First-principles data

cubic Ir in Fm-3m, freestanding 1.78-nm-thick (111)-oriented thin film, 8 atomic planes, ordered array of 7.8 O adatoms per nm² on the upper surface; RPBE on rescaled r2SCAN geometries; density of states at the Fermi energy per conductor atom: 1.13 states/(eV atom)
orthorhombic NiSi in Pnma, vacancies created by randomly removing Si atoms, concentration 24% on the silicon sublattice, 12.0 per 100 sites overall; r2SCAN on PBEsol geometries (remark: the lattice partly rebuilt itself on relaxing; a cell changed shape, which a film might not allow); N(E_F): 0.36 states/(eV atom)
orthorhombic TiSi2 in Fddd, isolated [100] nanowire with a diameter of 1.21 nm, made, bulk lattice parameters ordered a < b < c, periodic unit Ti13Si26 with 39 atoms; PBEsol on rescaled r2SCAN geometries (remark: partly reconstructed from the ideal cut); N(E_F): 0.564 states/(eV atom)
cubic HfN in Fm-3m, random substitution of nitrogen by oxygen, concentration 6% on the nitrogen sublattice, 2.9 per 100 sites overall; LDA on PBEsol geometries; N(E_F): 0.29 states/(eV atom)
orthorhombic ZrSi2 in Cmcm, randomly distributed O interstitials, 11.8 defects per 100 lattice sites; r2SCAN on PBEsol geometries; N(E_F): 0.24 states/(eV atom)
tetragonal Al3Zr in I4/mmm, randomly distributed O interstitials, D0_23 structure, 5.8 defects per 100 lattice sites; LDA on PBEsol geometries; N(E_F): 0.31 states/(eV atom)
cubic RuAl in Pm-3m, freestanding 0.75-nm-thick (100)-oriented thin film, 5 atomic layers, Al-terminated on both sides, ordered H adlayer of 5.6 atoms/nm² on the top surface; PBEsol on rescaled r2SCAN geometries; density of states at the Fermi energy per conductor atom: 0.333 states/(eV atom)
cubic Cu in Fm-3m, freestanding 1.24-nm-thick (111)-oriented thin film, 6 atomic planes, ordered array of 9 H adatoms per nm² on the upper surface; DFT-r2SCAN; density of states at the Fermi energy per conductor atom: 0.312 states/(eV atom)
tetragonal WSi2 in I4/mmm, randomly distributed C interstitials, 12.2 defects per 100 lattice sites; r2SCAN on PBEsol geometries (remark: the interstitials may not be on their most stable site; a cell changed shape, which a film might not allow); N(E_F): 0.20 states/(eV atom)
cubic Ag in Fm-3m, isolated [110] nanowire with a diameter of 0.78 nm, made, 8 atoms/cell; PBEsol + non-self-consistent spin-orbit coupling on rescaled r2SCAN geometries; N(E_F): 0.272 states/(eV atom)
Pt in Fm-3m, free-standing 0.86 nm diameter [100] nanowire, 15 atoms per repeat; r2SCAN on rescaled PBEsol geometries; N(E_F): 1.26 states/(eV atom)
Rh in Fm-3m, free-standing 0.67 nm thick (110) film, 5 atomic layers, with 9.8 F atoms/nm² adsorbed in an ordered layer on the top face; PBEsol on rescaled r2SCAN geometries (remark: functionals differ widely on its moments); density of states at the Fermi energy per conductor atom: 1.84 states/(eV atom)
Nb in Im-3m, free-standing 3.05 nm thick (110) film, 13 atomic layers; PBEsol + non-self-consistent spin-orbit coupling on rescaled r2SCAN geometries; N(E_F): 1.40 states/(eV atom)
cubic RhAl in Pm-3m, isolated [110] nanowire with a diameter of 1.83 nm, made, Al42Rh42 per period, 84 atoms in total; DFT-r2SCAN; N(E_F): 0.329 states/(eV atom)
hexagonal Ru in P63/mmc, freestanding 1.07-nm-thick (0001)-oriented thin film, 5 atomic planes, ordered array of 7.9 Cl adatoms per nm² on the upper surface; DFT-r2SCAN; density of states at the Fermi energy per conductor atom: 1.07 states/(eV atom)
cubic Co in Fm-3m, freestanding 0.69-nm-thick (100)-oriented thin film, 4 ML thick; r2SCAN on rescaled PBEsol geometries (remark: a lower magnetic state may have been missed); N(E_F): 0.710 states/(eV atom)
CoSi2 in Fm-3m, free-standing 1.23 nm thick (111) film, 12 atomic layers, both faces Si-terminated and cut 0.77 Å above the next Co layer, with 8.2 O atoms/nm² adsorbed in an ordered layer on the top face; DFT-r2SCAN; density of states at the Fermi energy per conductor atom: 0.494 states/(eV atom)
cubic Mo in Im-3m, freestanding 0.91-nm-thick (111)-oriented thin film, 10 ML thick; DFT-r2SCAN; N(E_F): 0.730 states/(eV atom)
hexagonal TaN in P-6m2, random substitution of nitrogen by oxygen, concentration 12% on the nitrogen sublattice, 5.9 per 100 sites overall; LDA on PBEsol geometries; N(E_F): 0.19 states/(eV atom)
cubic Au in Fm-3m, isolated [100] nanowire with a diameter of 1.07 nm, made, 21 atoms/cell; PBEsol + non-self-consistent spin-orbit coupling on rescaled r2SCAN geometries; N(E_F): 0.406 states/(eV atom)
cubic Al3Sc in Pm-3m, isolated [111] nanowire with a diameter of 1.31 nm, made, Al42Sc14 per period, 56 atoms in total; DFT-r2SCAN; N(E_F): 0.337 states/(eV atom)
cubic CoAl in Pm-3m, vacancies created by randomly removing Co atoms, concentration 24% on the cobalt sublattice, 11.8 per 100 sites overall; r2SCAN on PBEsol geometries; N(E_F): 0.37 states/(eV atom)
tetragonal CuAl2 in I4/mcm, freestanding 0.57-nm-thick (110)-oriented thin film, 5-layer slab, Al-terminated on both sides, outermost Al–Al interlayer spacing 1.35 Å before relaxation, ordered Cl adlayer on the top surface at 4.9 atoms/nm²; RPBE on rescaled r2SCAN geometries; density of states at the Fermi energy per conductor atom: 0.472 states/(eV atom)
ZrN in Fm-3m, free-standing 0.63 nm diameter [100] nanowire, 12 atoms per repeat, as Zr6N6; PBEsol + non-self-consistent spin-orbit coupling on rescaled r2SCAN geometries; N(E_F): 0.375 states/(eV atom)